| crystal | space group | case | functional | remark | result |
|---|---|---|---|---|---|
| HfO2 | Pca21, #29 | H interstitial neighboring Ta at the Hf position, charge -1, spin 1/2, about C1 symmetry, nucleus: O with 2 Hf at 2.05 to 2.11 Å, 1 Ta at 2.06 Å and 1 H at 2.28 Å, 2.06 Å from the atom with the most spin | hybrid DFT (HSE06) | the electron may be partly the host's own | isotropic hyperfine parameter a for ¹⁷O -1.88 MHz; ¹⁷O anisotropic HFCC A_aniso (A∥ = A_iso + 2A_aniso) -6.13 MHz; CQ(¹⁷O) 2.82 MHz; nuclear quadrupole coupling asymmetry η 0.48; spin density integrated over the atom's Voronoi cell 0.053 electrons; p-projected spin magnetization within the atom's PAW sphere 0.017 electrons |
| corundum (Al2O3) | - | N at the O position neighboring Hf at the Al position, charge -1, spin 1/2, about C1 symmetry, nucleus: O with 3 Al at 1.81 to 2.05 Å and 1 Hf at 2.21 Å, 2.21 Å from the atom with the most spin | r²SCAN on HSE06 geometries | in a test radical the isotropic part was over 25% off the all-electron value | isotropic hyperfine parameter a for ¹⁷O -19.2 MHz; ¹⁷O anisotropic HFCC A_aniso (A∥ = A_iso + 2A_aniso) -3.69 MHz |